Computed values

chalcopyrite ZnGeP2 (I-42d) by r2SCAN with independent particles and HSE06's gap, where absorption reaches 1 per μm (remark: by direct transitions alone, 0.56 eV above the indirect gap) -> photon energy at which absorption reaches 1 per μm 2.43 eV
GeSi2O6 (C2), wavelength: 248, thickness: 2000, diameter: 50, bias: 3, gap: HSE06, bands: semilocal by HSE06, with r2SCAN's spin-orbit correction -> calculated band gap in the photodiode 6.81 eV
thorium osmium bromide (Th2OsBr2) (R-3m) by rev-vdW-DF2 -> formation energy -1.13 eV per atom
radium zirconium oxide (RaZr2O5) (C2/m), (001) surface by r²SCAN (remark: may be polar) -> surface energy 1.51 J/m²
tantalum nitride (Ta4N5) (I4/m) by r²SCAN -> formation energy -1.27 eV per atom
Al2Ti5N3 (R-3m) by r²SCAN -> volume 12.3 Å³ per atom
Mg5TeSe4 (I-4m2), (118) surface by r2SCAN+rVV10 -> surface energy 0.67 J/m²
barium niobium oxide (Ba2Nb5O9) (P4/mmm) by r²SCAN -> width of the hyperbolic range of photon energy 0.46 eV, chroma C* 14, lightness L* 64, redness a* -1, yellowness b* 14, least plasma energy over polarisations 1.24 eV
Sc-Co-Ga compound Sc3Co2Ga9 (Immm) by r2SCAN, for the best-conducting or the mean polarisation (remark: above a zero of ε1 at 0.50 eV that is too damped to count) -> energy of the lowest plasmon for the best-conducting or the mean polarisation 15.13 eV
Sr2Al2SiO7 (P21) by r²SCAN -> lattice thermal conductivity along a at 300 K by the Boltzmann equation in r2SCAN 3.44 W/(m K), lattice thermal conductivity along b at 300 K by the Boltzmann equation in r2SCAN 4.45 W/(m K), lattice thermal conductivity along c at 300 K by the Boltzmann equation in r2SCAN 4.17 W/(m K), free path beyond which half of the heat is carried at 300 K by the Boltzmann equation in r2SCAN 52.9 nm, mean lattice thermal conductivity with one isotope of each element at 300 K by the Boltzmann equation in r2SCAN 4.03 W/(m K), share of the heat-carrying phonons' scattering that is by four-phonon collisions at 300 K by the Boltzmann equation in r2SCAN 7.8 %
zirconium gold oxide (Zr3AuO) (Cmcm) by Boltzmann equation in r2SCAN (remark: without scattering by electrons; metallic, and in good metals electrons carry most of the heat; the lattice part leaves out scattering by electrons, so may be too high) -> ratio of the best direction's lattice thermal conductivity to the worst's at 300 K by the Boltzmann equation in r2SCAN 1.49, lattice thermal conductivity in its worst direction at 300 K by the Boltzmann equation in r2SCAN 3.55 W/(m K), mean lattice thermal conductivity in r2SCAN at 300 K 4.3 W/(m K)
Ti-Cu-Ag compound TiCu4Ag (F-43m) by r²SCAN -> volume 13.2 Å³ per atom
Fe3Ni2 (R-3m), (0001) surface by r²SCAN -> work function 3.72 eV
CoGeSi (F-43m) by r²SCAN -> calculated band gap 0.00 eV
barium lanthanum oxide (BaLaO) (P4/nmm) by Meep, on r2SCAN -> wire-grid extinction ratio at 193 nm 9.5 dB, wire-grid transmittance at 193 nm 26 %
Lu-Pt-Ga compound Lu3Pt2Ga9 (Imm2) by r²SCAN -> calculated band gap 0.00 eV
Sc5SbSe4 (Immm) by r2SCAN+rVV10 -> volume 21.2 Å³ per atom
Fe-Co-Al compound Fe2CoAl (Immm), (011) surface by r²SCAN -> surface energy 2.49 J/m²
La-Al-Pb compound La2Al2Pb3 (C2/m) by r2SCAN, quasi-harmonic to first order -> mean linear thermal expansion at 300 K by r2SCAN 15.66 10⁻⁶/K, mean linear thermal expansion from 300 to 1000 K by r2SCAN 16.1 10⁻⁶/K, mean Grüneisen parameter at 300 K by r2SCAN 1.70, thermal pressure coefficient at 300 K by r2SCAN 2.37 MPa/K
ScAsO3 (R3m), (12-32) surface by r²SCAN -> surface energy 0.87 J/m²
lithium tin chloride (LiSnCl3) (R3c) by r²SCAN -> volume 25.6 Å³ per atom
Sc2Ti2N3 (C2/m) by isotropic Eliashberg theory in r2SCAN -> superconducting temperature by isotropic Eliashberg theory in r2SCAN, with any correction for spin-orbit coupling 0.2 K
LiCdBO3 (P-1), gap: HSE06, wavelength: 589, thickness: 500 by r2SCAN with independent particles and HSE06's gap, where absorption reaches 1 per μm (remark: 0.82 eV above the gap) -> photon energy at which absorption reaches 1 per μm 5.12 eV
lanthanum yttrium oxide (La3YO6) (R-3) by r²SCAN -> calculated Kane energy of the transition across the least direct gap 0.04 eV